{"compound": "Mn3Co4Ge", "space_group": "I4/mmm", "system": "+1.6% biaxial strain in the (100) plane, other dimensions held", "method": "r2SCAN", "average distance from each atom to its closest neighbor [Å]": 2.473, "shortest Co–X distance (X in the first shell) [Å]": 2.467, "longest Co–neighbour distance in the first coordination sphere [Å]": 2.507}
{"compound": "Rb2CaZnF6", "space_group": "Fm-3m", "system": "on the lattice of Rb2CaCdF6", "method": "r2SCAN", "average distance from each atom to its closest neighbor [Å]": 2.335, "average nearest-neighbor distance at the 6-coordinate Zn site [Å]": 2.109}
{"compound": "1T-palladium disulfide", "system": "on the lattice of PdSe2", "method": "r2SCAN+D3(BJ)", "average distance from each atom to its closest neighbor [Å]": 2.446, "average nearest-neighbor distance at the 3-coordinate S site [Å]": 2.446}
{"compound": "In4GaAs4Sb", "space_group": "I-4m2", "system": "+1.5% biaxial strain in the (001) plane, other dimensions held", "method": "r2SCAN", "average distance from each atom to its closest neighbor [Å]": 2.651, "shortest Ga–X distance (X in the first shell) [Å]": 2.556, "longest Ga–neighbour distance in the first coordination sphere [Å]": 2.556}